Simulation summary

Compound  Case  Method  Remark  ¹¹⁵In C_Q [MHz]  EFG asymmetry parameter η
amorphous InGaZnO4 with a low mass density of 4.75 g cm⁻³  In atom (bonded to 5 O; 3.52 Å from the defect) at an O vacancy (charge 0; the missing O was bonded to 2 In and 1 Ga; nearest metals In at 1.5 Å, Ga at 1.9 Å, Zn at 3.0 Å, In at 3.1 Å and Ga at 3.4 Å)  DFT-r2SCAN  such values missed their lab check, which had only other elements; a learned potential made the glass; includes a lasting rearrangement of the glass  -258  0.86